Task: estimate the BEEF-vdW, on RPBE's structures result for SnAgRh$_2$(110) in Fm$\bar{3}$m, cubic (slab: large).
Answer: BEEF-vdW adsorption energy of H$_2$O -0.23 eV, BEEF-vdW adsorption energy of NH$_3$ -0.62 eV and BEEF-vdW adsorption energy of H$_2$O relative to that of NH$_3$ 0.39 eV